{"formula": "titanium at the coherent interface between Rh(111) and Ru(0001)", "case": "ground-state site, 1 solute atom / 0.75 nm², 1:1 surface-cell match, in-plane rotation 0°, strain in Ru -0.6% and -0.6%", "xc": "DFT (r2SCAN)", "remark": "an idealized interface, with no sites tried inside the Ru", "closest Ti-Rh separation at the solute atom [Å]": 2.66, "Bader charge of solute Ti [e]": 1.55, "atomic volume of the Ti solute (Voronoi) [Å³]": 13.6}